Compound & Space group & Case & Method & Remark & Surface energy [J/m²] \\
\hline
monoclinic Na2 S3 U1 (010) surface & C2/m & 17.8-Å-thick slab & r²SCAN & doubtful: it includes the strain energy of another functional's geometry & 1.07 \\
SrCaHgAs2 & Cmc21 & (110) surface, 12.7 Å film & PBEsol+D3 & doubtful: it includes the strain energy of another functional's geometry & 1.21 \\
orthorhombic B1 Co2 Fe1 (010) surface & Pnma & 9.8-Å-thick slab & PBEsol & - & 3.31 \\
orthorhombic Ge2 Sc7 Te2 (010) surface & Imm2 & 6.9-Å-thick slab & r2SCAN+rVV10 & - & 1.67 \\